Simulation summary

With DFT-HSE06, we obtain for barylite-1O (BaBe2O7Si2) a calculated band gap of 7.74 eV.